Computed values

Compound; Space group; Method; Density of electronic states at ε_F [per eV per atom]
hexagonal Ra3CoN3; P63/m, hexagonal; r2SCAN; 0.59
La4AuC; C2/c; r2SCAN; 1.03
orthorhombic RbRhUSe3; Cmcm, orthorhombic; r²SCAN+rVV10; 0.35
hexagonal La6RuGe2; P-62m, hexagonal; r2SCAN; 0.77
tetragonal La2PdGa3Al4; P-4m2, tetragonal; r2SCAN; 0.34
orthorhombic FeCo4Zn; Cmmm, orthorhombic; r2SCAN; 0.70
cubic Tm3InN; Pm-3m, cubic; r2SCAN; 0.37
Sc3Zn; Immm; r2SCAN; 0.76